Cu (Fm-3m, no. 225), F_Cu–S_Cu defect pair, 108-site cell, d<sub>pair</sub> = 3.74 Å, site-to-site distance 4.37 Å, 2 host neighbors in common by r²SCAN → shortest S-Cu distance 2.45 Å, displacement of S off the lattice site 0.14 Å
native-oxide model for ruthenium consisting of a disordered RuO<sub>2</sub> layer on Ru(0001) with 3.8 OH per square nanometre, tricarbonyl(trimethylenemethane)ruthenium adsorbed on a full inhibitor layer of (dimethylamino)trimethylsilane (bound by SiMe3(NMe2) + H* → SiC3H9* + C2H7N; 2.5 per nm²), less one molecule per cell,, 1.57 nm² periodic slab, gas held at 10 Pa by transition-state theory on optB88-vdW//r2SCAN+rVV10 (remark: not checked against measurements; its electronic state is in doubt; one patch of a glass that a learned potential made; with estimated vibrations) → log10 of the equilibrium fractional coverage by the intact molecule, ignoring reactions (250 °C) -8.0
reaction MoOCl4(g) + 2 H2(g) → Mo(s) + 1/2 O2(g) + 4 HCl(g) by CCSD(T) with measured sublimation enthalpies → reaction enthalpy at 298 K 1.65 eV
V_O near the m-HfO<sub>2</sub>(001)/a-SiO<sub>2</sub> interface, 5.9 Å into the monoclinic HfO2 from interface 1, total charge 0, reaction: among the atoms of the O vacancy + H2, a step that breaks Hf-H, Hf-H and Hf-H and forms Hf-H and Hf-H by HISS (remark: one path at one site in one model; a more direct path may be much lower; not checked against measurements) → forward barrier 0.27 eV, reverse barrier 0.15 eV
pyrrole adsorbed on fluorinated monoclinic HfO2(-111), with 18.3 F per nm², intact molecule, surface coverage 0.76 nm^-2 by r2SCAN+rVV10 (remark: the surface is metastable, as it has a lower form; a bond of the surface opens) → net Bader charge on the adsorbate 0.14 e, vacuum level shift on adsorption -0.38 eV
single Co adatom on a free-standing pristine GaS monolayer by HSE06+rVV10 on r2SCAN+rVV10 geometries (remark: not checked against measurements; a trap on the path costs more to leave) → barrier to pass through the sheet from where it lands 0.38 eV
O-deficient, La-doped monoclinic Hf<sub>0.5</sub>Zr<sub>0.5</sub>O<sub>2</sub> (P21/c), 6.25% of cation sites holding La and 1.56% of O sites empty for charge neutrality, on a (111) polar-phase template at +2% epitaxial strain, in its own energetically favored orientation, one Hf<sub>15</sub>Zr<sub>15</sub>La<sub>2</sub>O<sub>63</sub> quasirandom configuration by GGA-PBEsol (remark: not checked against measurements) → energy relative to the polar Pca21 film -8.8 meV per formula unit
Si-I, Nb in an interstitial position, charge +2, spin 3/2, about Td symmetry, nucleus: Si with 4 Si at 2.35 to 2.36 Å, 4.54 Å from the atom with the most spin, mean of 12 alike by HSE (remark: sensitive to the k-mesh; the isotropic part lacks core polarization) → principal ²⁹Si hyperfine value (smallest in size) -0.78 MHz, principal ²⁹Si hyperfine value (middle in size) -1.07 MHz, principal ²⁹Si hyperfine value (largest in size) -1.22 MHz
dissociative attachment (e + GaS → Ga + S⁻, gas phase) by PBE0-D3(BJ)//ωB97X-D3(BJ) (remark: not checked against measurements) → thermochemical threshold energy at 0 K 1.54 eV
gaseous AlEtCl2, name: dichloro(ethyl)aluminium by ωB97M-V without VV10//ωB97X-D3(BJ) → dipole moment 2.12 D
InGaZnO<sub>4</sub> quenched into the amorphous state at 3 K ps⁻¹, O atom (neighbours Zn at 2.10 Å (which has 4 O), In at 2.15 Å (6 O), In at 2.18 Å (6 O), In at 2.32 Å (6 O); 2.55 Å from the defect) at interstitial H (charge -1; as H on metal; nearest metals Zn at 1.8 Å, In at 2.0 Å, Zn at 2.1 Å, Ga at 3.1 Å and Ga at 3.4 Å) by LAK on r2SCAN geometries (remark: such values missed their lab check; a learned potential made the glass; usually not the lowest form at this charge; includes a lasting rearrangement of the glass) → quadrupole coupling C_Q of ¹⁷O 1.89 MHz, field-gradient asymmetry η 0.65
the aqueous cleavage of the Si-N bond of Si(OH)F2-NHSiH3 (a cluster model of silicon nitride) by F⁻, 3 further explicit waters, etchant at 1 mol/L, associative path by ωB97M-V/SMD//B3LYP-D4 (remark: this method missed its lab check) → electronic energy of the reactant complex relative to the separated reactants -57.7 kJ/mol, electronic energy of the first transition state relative to the separated reactants (Si-O forms and 2 H transfers) -33.9 kJ/mol, electronic energy of the first intermediate relative to the separated reactants (adduct) -62.7 kJ/mol, electronic energy of the second transition state relative to the separated reactants (2 H transfers) -34.1 kJ/mol, electronic energy of the second intermediate relative to the separated reactants (adduct) -80.8 kJ/mol, electronic energy of the third transition state relative to the separated reactants (Si-F forms) -42.4 kJ/mol
non-crystalline In-Zn oxide of metal composition In:Zn = 1:3, O atom (bonded to 3 Zn; 3.31 Å from the defect) at an O vacancy (charge +2; the missing O was bonded to 4 Zn; nearest metals Zn at 2.4 Å, Zn at 2.5 Å, Zn at 2.5 Å, Zn at 2.6 Å and Zn at 2.8 Å) by r²SCAN (remark: not checked against measurements; a learned potential made the glass; without the cell's charged background, about 0.2 eV higher per unit of positive charge; with the core hole its sign may differ) → initial-state O 1s binding-energy shift (relative to its element's mean in the defect-free film) -0.52 eV, initial-state O 1s binding-energy shift (relative to the same atom without the defect) 0.11 eV
electron-impact ion-pair formation from gas-phase ReO<sub>2</sub>F<sub>3</sub> giving ReOF<sub>3</sub>⁺ and O⁻ by r2SCAN-D4//ωB97X-D3(BJ) (remark: not checked against measurements) → thermochemical threshold energy at 0 K 14.12 eV
non-crystalline Ga-Zn oxide of metal composition Ga:Zn = 5:1, Ga atom (neighbours O at 1.84, 1.86, 1.89, 1.96 and 2.06 Å; nearest metal Ga at 2.84 Å; 2.56 Å from the defect) at an O vacancy (charge +2; the missing O was bonded to 3 Ga; nearest metals Ga at 2.3 Å, Ga at 2.3 Å, Ga at 2.6 Å, Ga at 2.8 Å and Ga at 3.5 Å) by HSE06 ΔSCF on r2SCAN geometries (remark: not checked against measurements; a learned potential made the glass; without the cell's charged background, about 0.2 eV higher per unit of positive charge) → core-level Ga 2p binding-energy shift (relative to its element's mean in the defect-free film) -0.20 eV
amorphous WO3 with 4.1 OH per nm² (a model of tungsten's native oxide), carrying the product of O-H* + MoO2Cl2 → O-MoO2Cl* + HCl, reaction MoO2Cl* + H2 → MoHO2* + HCl, surface cell area 1.46 nm² by HSE06-D3(BJ)//r2SCAN+rVV10 (remark: not checked against measurements; a lower path may exist; one patch of a glass that a learned potential made; the precursor's own reaction is doubtful) → activation barrier (from the adsorbed state) 1.32 eV, transition-state energy (relative to the separated reactants) 1.27 eV
dissociative electron capture by gaseous TaF(OH) to give Ta(OH) + F⁻ by CCSD(T)//ωB97X-D3(BJ) (remark: not checked against measurements; a ground state's spin is unsure; spin-contaminated) → thermochemical threshold energy at 0 K 3.26 eV
α-cristobalite SiO2(101) with 4.9 single silanols per nm², reaction O-TaCl4* + BEt3 → O-TaEtCl3* + BEt2Cl (ligand swap with a co-reactant; following O-H* + TaCl5 → O-TaCl4* + HCl; the grafted Ta is bonded to one O and one OH of the surface), 1.63 nm² cell by r2SCAN+rVV10 → Ta-C distance at the transition state (a bond that the reaction forms) 2.28 Å, B-Cl distance at the transition state (a bond that the reaction forms) 1.91 Å, C-B distance at the transition state (a bond that the reaction breaks) 2.24 Å, Ta-Cl distance at the transition state (a bond that the reaction breaks) 2.58 Å, lower bound on the transition state's imaginary frequency 142 cm-1
amorphous phase of In-Ga-Zn-O with 1:2:1 cation stoichiometry, O atom (bonded to 1 Ga and 3 Zn at 1.90 to 2.10 Å), pristine, quenched model 2 by HSE06 on r2SCAN geometries (remark: such values missed their lab check; a learned potential made the glass) → quadrupole coupling C_Q of ¹⁷O 2.36 MHz
single gas-phase pair of neutral Fe and Cs atoms, energies in the center-of-mass system, collision at zero impact parameter, lowest state found by scalar-relativistic PBE0 (remark: not checked against measurements) → distance of closest approach (at 1 eV) 2.181 Å, distance of closest approach (at 3 eV) 1.935 Å, distance of closest approach (at 10 eV) 1.640 Å, distance of closest approach (at 30 eV) 1.378 Å, distance of closest approach (at 100 eV) 1.098 Å, distance of closest approach (at 300 eV) 0.865 Å
single Ru adatom on Ru(0001) with 1/4 ML of adsorbed C by r2SCAN+rVV10 (remark: the added element's arrangement is assumed) → distance to the nearest C atom (at the easiest hop's saddle) 1.95 Å, height above the clean surface's outermost atom (at the easiest hop's saddle) 0.93 Å, Bader charge (at the easiest hop's saddle) 0.38 e, magnitude of its Hirshfeld spin moment (at the easiest hop's saddle) 1.55 μB
amorphous phase of In-Ga-Zn-O with 3:1:2 cation stoichiometry, O atom (bonded to 1 In, 1 Ga and 1 Zn; 3.04 Å from the defect) at an O vacancy (charge +2; the missing O was bonded to 2 In and 1 Ga; nearest metals In at 2.3 Å, In at 2.4 Å, Ga at 2.6 Å, Zn at 3.4 Å and Ga at 3.5 Å) by r²SCAN (remark: not checked against measurements; a learned potential made the glass; without the cell's charged background, about 0.2 eV higher per unit of positive charge; with the core hole its sign may differ) → initial-state O 1s binding-energy shift (relative to its element's mean in the defect-free film) 0.41 eV, initial-state O 1s binding-energy shift (relative to the same atom without the defect) 0.18 eV
amorphous Al<sub>2</sub>O<sub>3</sub> with 7.2 OH/nm², reaction [C4H10Si]H* + MoCl5 → [C4H10Si]MoCl4* + HCl at a full inhibitor layer of butylsilane (bound by SiH3(nBu) + H* → SiC4H11* + H2; 2.7 per nm²), less one molecule per cell,, surface cell area 1.11 nm² by optB88-vdW//r2SCAN+rVV10 (remark: not checked against measurements; one patch of a glass that a learned potential made; the slab has a lower form) → transition-state energy (relative to the separated reactants) -0.19 eV, activation barrier (from the adsorbed state) 1.16 eV, reaction energy (from the separated reactants to the adsorbed products) -0.55 eV, reaction energy (from the separated reactants to the separated products) -0.20 eV
amorphous phase of In-Ga-Zn-O with 10:1:1 cation stoichiometry, In atom (bonded to 5 O at 2.08 to 2.25 Å), pristine, quenched model 1 by HSE06 on r2SCAN geometries (remark: such values missed their lab check, which had only other elements; a learned potential made the glass) → quadrupole coupling C_Q of ¹¹⁵In 242 MHz